DFT results

At the r²SCAN level, rhombohedral ordered Rb0.5K0.5Ba0.5Sr0.5I3 (R3) shows a lowest q = 0 optical phonon frequency ν_opt (minus sign if imaginary) of 28.31 cm^-1, an average high-frequency dielectric constant of 2.885, a mean long-wavelength refractive index of 1.698 and a birefringence (n_e − n_o) of -0.004.